compound & system & theory & remark & interatomic potential at 0.8 Å [eV] & interatomic potential at 0.9 Å [eV] & interatomic potential at 1 Å [eV] & interatomic potential at 1.1 Å [eV] & interatomic potential at 1.2 Å [eV] & interatomic potential at 1.3 Å [eV] \\
\hline
an isolated pair of neutral Ga and Te atoms & lowest electronic state found, relative to the separate atoms & scalar-relativistic ωB97M-V & not checked against measurements & 469.6 & 285.8 & 175.6 & 110.1 & 70.34 & 45.37 \\